First-principles data

## Ga₂AlBP₄ [P-42m, tetragonal]
SCAN results
volume: 18.0 Å³/atom

## NiAl intermetallic [Pmmn, orthorhombic], (001) surface, 15.3 Å thick film
PET-OMat-S (machine-learned potential) results
surface energy: 1.20 J/m2

## TlI [I4/mmm], neutral I interstitial, under +1% of biaxial strain in the (001) plane, 32-atom cell
PBE0 results
remark: doubtful: the k-mesh, or the interpolation on it, may be too coarse
calculated widest gap near the Fermi level: 2.542 eV
calculated gap between filled and empty levels: 0.824 eV
net spin moment of the cell: 1 μB
largest spin moment on one atom: 0.259 μB
observed: undoped TlI (Cmcm): band gap = 2.8 eV

## Ca₂Ag₇ intermetallic [Cmcm, orthorhombic], (001) surface, 21.4 Å thick film
PBE results
density of states within about 0.2 eV of the Fermi level: 0.416 states/eV per atom

## silver bismuth sulfide (AgBiS) [Pnma, orthorhombic], Te(S), substituted fraction x = 1/8
PBE results
substitution energy: 0.09 eV

## zinc tungsten oxide (ZnWO₄) [C2/c, monoclinic], 2D form, 2-layer stack
LDA results
ionization energy: 7.79 eV

## tantalum niobium carbide (TaNb₂C₃) [P-3m1, trigonal], substitutional vanadium impurity at the Nb site, substituted fraction x = 1/8
BLYP results
density of states within about 0.4 eV of the Fermi level: 0.373 states/eV per atom

## scheelite-type WPbO₄
LDA results
remark: doubtful: it includes the strain energy of another functional's geometry
formation energy: -2.20 eV/atom
observed: formation enthalpy = -1121.3 kJ/mol (tetragonal, 298 K)